α-cristobalite SiO2(101) slab with single (Q3) silanols at a coverage of 4.9 nm⁻², C atom (in C4H11OSi; bonded to 2 H, O and C) of the adsorbed product of the step O-H* + SiMe3(OEt) → O-SiMe2(OEt)* + CH4, adsorbed at a surface density of 0.61 × 10¹⁴ per cm² / r2SCAN ΔSCF on r2SCAN+rVV10 geometries (remark: its lab check passed, but had no case like this; the product may have lower forms) / C 1s BE (vs. E_vac of the adsorbate-free surface, one-point calibration to experiment): 292.67 eV